1. perovskite-type YRh3B (Pm-3m): DFT (r2SCAN) volumetric mass density 9.32 g/cc, energy relative to competing phases -52 meV per atom, crystal binding energy relative to isolated atoms 6.15 eV/atom, electronic density of states at the Fermi level N(E<sub>F</sub>) 0.60 per eV per atom
2. RbCaAgSnO4 (P21/m): DFT (r2SCAN) volumetric mass density 5.54 g/cc, energy relative to competing phases 36 meV per atom, crystal binding energy relative to isolated atoms 4.37 eV/atom